Computed values

At the r2SCAN level, monoclinic La5In4 (C2/m, no. 12) shows a resistivity times mean free path along worst axis of 53.0 ×10⁻¹⁶ Ω m² and a spin polarisation of current of 40 %.
According to r2SCAN+U, monoclinic Ca2TiNbO6 (P2_1/m, no. 11) has an electrons per atom (filled shells, Ti 3d) of 2.1, a band centre from the valence band top (filled shells, Ti 3d) of -3.59 eV, an electrons per atom (filled shells, Nb 4d) of 2.6, a band centre from the valence band top (filled shells, Nb 4d) of -6.50 eV, an electrons per atom (filled shells, O 2p) of 5.1 and a band centre from the valence band top (filled shells, O 2p) of -4.89 eV.
According to r2SCAN, monoclinic RbLiF2 (C2/c, no. 15) has a field gradient Vzz (Rb) of 3.81 ×10²¹ V/m², a field gradient's asymmetry (Rb) of 0.90, a quadrupole coupling size (Rb) of 12.3 MHz, a highest NQR line (Rb) of 6.92 MHz, a field gradient Vzz (Li) of 0.09 ×10²¹ V/m² and a field gradient's asymmetry (Li) of 0.60.
According to r2SCAN, Cr(SH)S (Pnma) has a formation energy of -0.73 eV per atom.
At the r2SCAN level, monoclinic K3NaTc2O8 (C2/m, no. 12) shows a formation energy of -1.83 eV per atom.
At the r2SCAN level, tetragonal LaNi2Si2 (I4/mmm, no. 139) shows a shear modulus of 64.1 GPa, a Young's modulus of 164 GPa, a Poisson ratio of 0.28, a density of 6.37 g/cm³, a hydrostatic bulk modulus of 123 GPa and a universal anisotropy index of 0.35.
At the r2SCAN+rVV10 level, C10H12CoN6O6 (C2/c) shows a nearest neighbours (O–H) of 0.99 Å, a nearest neighbours (N–H) of 1.01 Å, a nearest neighbours (C–H) of 1.08 Å, a nearest neighbours (C–O) of 1.26 Å, a nearest neighbours (C–N) of 1.33 Å and a nearest neighbours (Co–O) of 2.04 Å.
According to r2SCAN, cubic LaYGaAl (F-43m, no. 216) has a unscreened plasma energy of free electrons of 3.84 eV, a lowest plasmon of 12.91 eV, an interband onset of 0.42 eV, a plasmonic quality −ε1/ε2 at 633 nm of 0.21, a sunlight absorbed by an opaque piece of 39 % and a daylight through a 10 nm film of 17 %.
At the r2SCAN level, tetragonal La2ThRe2N6 (I4/mmm, no. 139) shows a states at Fermi level with spin-orbit coupling of 0.25 per eV per atom.
At the r2SCAN level, monoclinic Ag2BiScSe4 (P2/m, no. 10) shows a mean Bader charge (Ag) of 0.44 e, a mean Bader charge (Bi) of 1.14 e, a mean Bader charge (Sc) of 1.81 e and a mean Bader charge (Se) of -0.96 e.
At the r2SCAN level, CrVO4-type indium phosphate shows an electron mass (along c) of 0.38 m_e, an electron mass (along b) of 0.39 m_e and an electron mass (along a) of 0.40 m_e.
According to r2SCAN, orthorhombic KNpO3 (Pnma, no. 62) has a nearest neighbours (Np–O) of 2.02 Å and a nearest neighbours (K–O) of 2.91 Å.